DFT results

- lead magnesium selenide PbMgSe2 [Pmc21]: MACE-MPA-0 (machine-learned potential) average volume per atom 32.6 Å³ per atom
- high-pressure clinoenstatite (MgSiO3) [C2/c], +3.6% shear strain between [001] and [010]: DFT-PBEsol (remark: doubtful) directional harmonic mean hole mass ⟨1/mh*⟩⁻¹ 2.569 m_0